Simulation summary

* polar orthorhombic (Pca21) ZrO2 with Pr on 12.5% of the cation sites and compensating vacancies on 3.12% of the O sites, stress-free, one quasi-random Zr28Pr4O62 cell: r²SCAN (remark: the polar phase is strongly distorted) ε_r^S (static, mean) 30.7, static dielectric constant along the long a axis at fixed strain 23.6, clamped static relative permittivity along b 31.9, static dielectric constant along the polar c axis at fixed strain 36.5
* rutile SnO2 (P42/mnm), Hg on Sn's site, charge +1, spin 1/2, about C2h symmetry, nucleus: Hg with 6 O at 2.04 to 2.21 Å, part of the defect, 2.21 Å from the atom with the most spin: HSE06 (remark: the isotropic part lacks core polarization) isotropic ¹⁹⁹Hg hyperfine coupling a -1135 MHz, anisotropic ¹⁹⁹Hg hyperfine constant b (A∥ = a + 2b) 93.3 MHz
* Cl on O's site in amorphous InGaZnO4 of low density (5.24 g/cm³), at an O site originally bonded to Ga at 1.86 Å, Ga at 1.90 Å, Zn at 2.03 Å, Zn at 2.27 Å, Fermi level at the conduction band minimum, against ½Cl2 and ½O2: HISS (remark: a learned potential made the glass; not checked against measurements; one site in one model; it settled at another place or with other bonds; includes a lasting rearrangement of the glass) defect formation energy, q = +1 2.03 eV
* amorphous gallium-zinc oxide (1:5 Ga:Zn), O atom (bonded to 1 Ga and 2 Zn; to 1 Ga and 3 Zn without the defect; 3.16 Å from the defect) at an O vacancy holding one H (charge -1; as H on metal; the missing O was bonded to 2 Ga and 1 Zn; nearest metals Ga at 1.6 Å, Zn at 2.0 Å, Ga at 2.9 Å, Zn at 3.0 Å and Zn at 3.3 Å): r²SCAN (remark: such values missed their lab check; a learned potential made the glass; metals trap two of the electrons, and in HSE06 such forms are almost never as stable as charge +1) electric quadrupole coupling constant C_Q of the O-17 nucleus -3.03 MHz, asymmetry parameter of the nuclear quadrupole interaction 0.56
* AlH(CH3)2* → AlH(CH3)* + CH3* step on a mixed Al/Ir-terminated IrAl(110) slab carrying 7.8 co-adsorbed CH3 per nm² beforehand, lateral cell area: 1.02 nm²: r2SCAN+rVV10//rev-vdW-DF2 (remark: the same calculation in rev-vdW-DF2 missed its lab check on clean surfaces' barriers; the saddle has no imaginary mode on a rigid slab; the surface itself rearranges; the layer rearranges into a higher form than its reference, and a lower one may exist; any barrier to entering the layer is left out) transition-state energy relative to the gas-phase reactant 1.05 eV
* clean Si0.5Ge0.5(100) p(2x2) slab with tilted dimers, one impact of a neutral 15 eV Ar atom, impinging along the normal, 0.1 Å from the highest Si atom, its line 0.10 Å from an Si 0.9 Å down and 1.97 Å from an Ge 3.1 Å down, 0 K slab, depth counted downward from the host's highest atom, negative above it: r2SCAN molecular dynamics (remark: one trajectory, not a mean) distance of the incident particle from the nearest target atom 1.3 fs into the simulation 3.89 Å, distance of the incident particle from the nearest target atom 8.9 fs into the simulation 3.31 Å, distance of the incident particle from the nearest target atom 16.6 fs into the simulation 2.67 Å, distance of the incident particle from the nearest target atom 24.6 fs into the simulation 2.04 Å, distance of the incident particle from the nearest target atom 34.1 fs into the simulation 1.64 Å, distance of the incident particle from the nearest target atom 36.2 fs into the simulation 1.68 Å
* Si on Ga's site with added H near the interface of Al2O3 on cation-terminated In0.5Ga0.5As(001), 3.7 Å into the In0.5Ga0.5As from interface 1, the upper cation-terminated (001) face of In0.5Ga0.5As against Al2O3: TASK (remark: one site in one model; shallow levels aren't counted; the passivant doesn't stay bonded at the defect; includes a wider rearrangement of the stack) energetically favoured charge state with E_F at the top of the In0.5Ga0.5As valence band 2 e, q(E_F = E_CBM), In0.5Ga0.5As 0.00 e
* low quartz (silicon dioxide), Ag_Si, total spin moment of 1 μB in the -2 charge state and 0 μB in the -3 charge state, with a metastable structure in the -3 charge state: DD-r2SCAN (remark: an unsure charge correction) (3-/2-) CTL above the VBM 8.05 eV, (3-/2-) CTL below the CBM 2.53 eV
* amorphous In-Ga oxide (In:Ga = 2:1), O atom (bonded to 3 In and 1 Ga at 1.93 to 2.25 Å), defect-free, quenched sample 4: LAK on r2SCAN geometries (remark: such values missed their lab check; a learned potential made the glass) electric quadrupole coupling constant C_Q of the O-17 nucleus 2.29 MHz
* reaction Ru(tmm)(CO)3* → Ru(CH2C(CH)CH2)(CO)3* + H* on Al-terminated RuAl(100) precovered with 5.0 C2H5 per nm², 1.61 nm² cell, tmm: trimethylenemethane: RPBE//rev-vdW-DF2 (remark: it binds differently on the clean surface) ΔE_TS relative to the clean surface (gas-phase reference for both) 3.62 eV
* (0001) face of beta-Si3N4 carrying 6.0 NH2 sites and 6.0 NH sites per nm², band of the scissor of NH2 bonded to Si (3 modes per cell) at the reacting site before the step N-H* + SiPh(OMe)3 → N-SiPh(OMe)2* + MeOH, A_cell = 1.5 nm²: rev-vdW-DF2 (remark: not checked against measurements) out-of-plane IR intensity per cell 86 km/mol
* indium(III) phosphide, Ge_P, charge 0, spin 1/2, about C1 symmetry, nucleus: P with 4 In at 2.56 to 2.58 Å, 4.19 Å from the atom with the most spin: HSE06 (remark: sensitive to the k-mesh; the isotropic part lacks core polarization) ³¹P principal hyperfine coupling constant (smallest in magnitude) 6.50 MHz, ³¹P A-tensor principal component of second-largest magnitude 8.50 MHz, ³¹P principal hyperfine coupling constant (largest in magnitude) 90.0 MHz
* diamond cubic Si (Fd-3m), Au on Si's site next to interstitial vanadium (V, which isn't a vacancy), charge 0, spin 1, about C3v symmetry, nucleus: Si with 3 Si at 2.32 to 2.33 Å and 1 Au at 2.34 Å, 4.92 Å from the atom with the most spin: PBEsol on HSE06 geometries local spin population from Voronoi analysis -0.045 electrons
* InSb (F-43m) with Sn on 6.25% of the In sites (9.0×10²⁰ cm⁻³), periodic array of neutral dopants, at the undoped r2SCAN+rVV10 lattice, no spin-orbit coupling: r²SCAN (remark: the same calculation in HSE06 missed its lab check) calculated E_g(doped) − E_g(undoped), taken between host-like band edges -0.105 eV
* Si–O bond cleavage in SiF3-OSiH3 (a cluster model of SiO2) by OH⁻ in aqueous solution, A-type (associative) path, +1 explicit H2O, 1 M etchant: ωB97M-V/SMD//B3LYP-D4 (remark: this method missed its lab check; with so few waters the barrier may be far off) effective activation Gibbs energy at 25 °C (maximum rise above the lowest preceding minimum, reactants included) 86.1 kJ/mol, log10 of the reaction rate per bond in 1/s from the Eyring equation at 25 °C with 1 M etchant -2.3
* fluorinated monoclinic ZrO2(-111), with 18.0 F per nm², reaction Zr(CF3COO)* + F* + CF3COOH(g) → Zr(CF3COO)2* + HF(g) at a top Zr atom (originally bonded to 6 F; already out on the surface, 6.4 Å from its lattice site), in a rebuilt form of the surface, 1.33 nm² cell: HSE06-D3(BJ)//r2SCAN+rVV10 (remark: not checked against measurements; a state may be metastable; the surface has many rebuilt forms, and lower ones may exist; the surface is metastable, as it has a lower form) reaction energy for uptake of the ligand -0.36 eV
* cobalt disilicide (Fm-3m), Co randomly substituted for Si, 2.9 per 100 lattice sites, i.e. 4% of the Si sublattice, ferromagnetic initialization: r2SCAN on PBEsol geometries (remark: this functional tends to overestimate metals' moments) density of states at the Fermi level 0.35 states/(eV atom)
* beryllia (P6_3mc), cleavage fracture on (0001) planes, wurtzite phase, 1.65 Å gap between atomic planes at the cut, one surface ending in Be, the other in O: r²SCAN decohesion stress at 0.15 Å opening without atomic relaxation 33.6 GPa, decohesion stress at 0.3 Å opening without atomic relaxation 49.7 GPa, decohesion stress at 0.45 Å opening without atomic relaxation 56.3 GPa, decohesion stress at 0.6 Å opening without atomic relaxation 57.9 GPa, decohesion stress at 0.8 Å opening without atomic relaxation 56.2 GPa, decohesion stress at 1.05 Å opening without atomic relaxation 51.0 GPa
* aqueous Si–O bond cleavage by H2O, assisted by NH3, in the low-k organosilicate model cluster Si(OSiH3)(CH3)2-OSiH3, microsolvated by 3 extra waters, 1 mol/L etchant, associative route: ωB97M-V/SMD//B3LYP-D4 (remark: this method missed its lab check; the change with temperature is unreliable) effective activation Gibbs energy at 80 °C (maximum rise above the lowest preceding minimum, reactants included) 99.7 kJ/mol, log10 of the reaction rate per bond in 1/s from the Eyring equation at 80 °C with 1 M etchant -1.9
* gaseous SiH2(PMe3), name: dihydrido(trimethylphosphine)silicon: binary-encounter-Bethe (BEB) theory on G0W0 levels//ωB97X-D3(BJ) (remark: not checked against measurements) total electron-impact ionization cross section at 8 eV 0.259 Å², total electron-impact ionization cross section at 10 eV 1.17 Å², total electron-impact ionization cross section at 12 eV 2.43 Å², total electron-impact ionization cross section at 15 eV 4.57 Å², total electron-impact ionization cross section at 20 eV 8.95 Å², total electron-impact ionization cross section at 30 eV 14.6 Å²
* gallium-doped Hf0.75Zr0.25O2 in the polar Pca2_1 phase, Ga on 12.5% of cation sites with compensating V_O on 3.12% of O sites, stress-free, single Hf21Zr7Ga4O62 special quasirandom structure, collective polarization reversal through the Pbcm intermediate with oxygen crossing the cation planes: r2SCAN+rVV10 (remark: this method missed its lab check; includes an atom's hop to another site; real films switch at far lower fields) forward intrinsic coercive field (maximum-slope estimate from the switching path) 18.0 MV/cm, backward intrinsic coercive field (maximum-slope estimate from the switching path) 13.9 MV/cm
* the reaction Ru(cymene)(tmm)* → Ru(cyclo[C(C(CH3)2)CHCHC(CH3)CHCH])(tmm)* + H* on Ru(0001) precovered with 1.9 tmm per nm², 1.59 nm² cell, cymene: p-cymene, tmm: trimethylenemethane: RPBE//rev-vdW-DF2 (remark: the barrier may be too high, as the path starts above the reactants' lowest state; it binds differently on the clean surface) ΔE_TS relative to the clean surface (gas-phase reference for both) 2.34 eV
* bulk AlP (F-43m) in which Be substitutes for 6.25% of the Al (N_Be = 1.5×10²¹ cm⁻³), neutral dopants in a periodic supercell, undoped r2SCAN lattice parameters, without SOC: TASK on r2SCAN geometries (remark: not checked against measurements) calculated host E_g without dopants 2.491 eV
* C diffusion along the coincident-site Mo(110)/TaN(0001) heterointerface (Ta-terminated, WC-type TaN), domain-matched at 15:14 surface unit cells, 0.4° twist, TaN carrying strains of 1.4% and -0.7%: r²SCAN (remark: this method missed its lab check; an idealized interface) C interstitial migration barrier along [-111] 2.93 eV, C interstitial migration barrier along [1-12] 2.93 eV
* sinoite (disilicon dinitride oxide), Al_i, in the energetically most favorable arrangement on its migration route: HSE06 (remark: not checked against measurements) ΔV_rel (q = +3, E_F = E_V) -23.9 Å3, relaxation volume in charge state +3 with the Fermi level at the conduction band minimum 3.9 Å3
* amorphous In-Zn oxide (In:Zn = 5:1), O atom (bonded to 3 In; 2.68 Å from the defect) at interstitial H (charge -1; as H on metal; nearest metals In at 1.8 Å, In at 1.9 Å, In at 2.1 Å, Zn at 3.1 Å and In at 3.4 Å): HSE06 on r2SCAN geometries (remark: such values missed their lab check; a learned potential made the glass; the structure isn't a minimum in HSE06; usually not the lowest form at this charge) electric quadrupole coupling constant C_Q of the O-17 nucleus 5.49 MHz
* As dangling bond (backed by two Ga and one Al) with added NH2 near the interface of Al2O3 on As-terminated GaAs(001), depth 1.0 Å in GaAs from interface 2, between its lower As-terminated (001) face and Al2O3: HISS (remark: one site in one model; a metastable level in HSE06; a lower structure may be missing; the passivant also bonds to other atoms; includes a wider rearrangement of the stack; the same calculation in HSE06 missed its lab check) thermodynamic charge transition level ε(+2/+1) referenced to the GaAs valence band maximum 0.13 eV
* AbbA CbbC-stacked GaSe-type Ga2SSe bilayer, upper layer Se-Ga-Ga-S and lower layer S-Ga-Ga-Se from the bottom, stacking sequence read from the bottom up, capital letters denote anions: r2SCAN+rVV10 (remark: not checked against measurements) calculated E_g 2.19 eV
* cubic diamond (carbon), (Al_C–Al_C) defect complex, charge +1, spin 1/2, about Cs symmetry, nucleus: C with 3 C at 1.50 to 1.53 Å and 1 Al at 1.86 Å, 2.8 Å from the atom with the most spin, mean of 2 alike: r2SCAN on HSE06 geometries local spin population from Voronoi analysis 0.064 electrons
* gas-phase dissociation LaH(NMe2)2 → La(NMe2)2 + H: r2SCAN-D4//ωB97X-D3(BJ) (remark: not checked against measurements) bond dissociation energy at 0 K 2.81 eV
* Si DB (three Si back bonds) with the DB atom replaced by P near the Al2O3/Si(001) interface, depth 0.6 Å in the Si, lower (001) face against Al2O3, interface 2: r²SCAN (remark: one site in one model; shallow levels aren't counted) stable charge state throughout the Si band gap 0.00 e
* amorphous gallium-zinc oxide (2:1 Ga:Zn), O atom (bonded to 2 Ga and 1 Zn; 3.82 Å from the defect) at interstitial H (charge +1; as a hydroxyl; nearest metals Ga at 2.4 Å, Zn at 2.5 Å, Zn at 2.6 Å, Ga at 2.7 Å and Ga at 3.0 Å): r²SCAN (remark: such values missed their lab check; a learned potential made the glass; includes a lasting rearrangement of the glass) electric quadrupole coupling constant C_Q of the O-17 nucleus 4.86 MHz, asymmetry parameter of the nuclear quadrupole interaction 0.50